- tetragonal aluminum phosphide in P4/nmm: r²SCAN+rVV10 formation energy -0.4 eV per atom; vs lab value: AlP (F-43m): formation enthalpy -0.8628 eV/atom (single crystal, 298 K)
- NiTiF8 in Pnma: HSE calculated band gap 3.5 eV
- orthorhombic HfSnO4 (hafnium tin oxide) in Cmmm, (100) facet: r²SCAN surface energy 1.4 J/m²
- orthorhombic intermetallic YNiSn3 in Cmmm: r²SCAN volume 23 Å³ per atom
- rhombohedral intermetallic Y3Pt4 in R-3, (14-50) facet: r²SCAN work function 3.6 eV
- tetragonal Si4P2S5 in P4_2/mcm: HSE formation energy -0.6 eV per atom
- orthorhombic Th4TiN5 (thorium titanium nitride) in Immm, (112) facet: r²SCAN surface energy 1.5 J/m²
- hexagonal CaAl2SiC3 in P6_3mc: r²SCAN electronic permittivity by r2SCAN 7.77